Simulation summary

monoclinic HfO2 (P21/c), Sc on Hf's site next to Zr on Hf's site, charge 0, spin 1/2, about C1 symmetry, nucleus: Hf with 7 O at 2.04 to 2.23 Å, 2.23 Å from the atom with the most spin; HSE06 (remark: the isotropic part lacks core polarization); smallest-magnitude principal value of the ¹⁷⁷Hf hyperfine tensor: -13.2 MHz; principal component of A(¹⁷⁷Hf) with the second-largest magnitude: -14.0 MHz; hafnium-177 hyperfine interaction tensor eigenvalue farthest from zero: -15.6 MHz